DFT results

With LC-ωPBE, we obtain for BaCa3Ge4O12 in Pm a computed bandgap energy of 8.58 eV.

With HSE06+D3, we obtain for TaNbI6Br2 in C2 a computed bandgap energy of 0.94 eV.

Calculations on Ti5In2 in C2/m with PBEsol yield a computed bandgap energy of 0.00 eV.

Calculations on NiAs-type NbS with HSE12 yield a computed bandgap energy of 0.00 eV.